Computed values

Crystal	Symmetry	Method	Remark	Result	observed
Ti3C	C2/m	DFT (r2SCAN)	-	theoretical density 4.45 g/cm³; decomposition energy (negative if stable) 99 meV/atom; energy of cohesion 5.88 eV per atom; Fermi-level density of states 0.80 per eV per atom	-
ilmenite-type zinc metastannate	R-3	DFT (r2SCAN)	-	total magnetic moment per atom 0.00 μB/atom	-
Al2O3 (alumina)	Cmc2_1	hybrid DFT (HSE06)	-	calculated minimum vertical gap between the valence and conduction bands 6.06 eV	Al2O3 (α, R-3c): band gap = 8.8 eV (direct)
ZnMo2O4(211) slab	Fd-3m	r2SCAN+U	may be polar	E_surf 1.74 J/m²	-
Pd5C3Bi	Cm	DFT (r2SCAN)	-	formation energy per atom -0.09 eV per atom	-
Zr5B3	P-6m2	DFT (r2SCAN)	-	volume per atom 16.0 Å³/atom	-
Cu5O4F	P1	r2SCAN+rVV10	-	maximum local magnetic moment 0.63 μ_B; saturation magnetization 0.00 T; ferromagnetic stabilization energy relative to the lowest competing magnetic order -48 meV per magnetic atom	-
YCoCH	P42/mmc	DFT (r2SCAN)	-	volume per atom 11.4 Å³/atom	-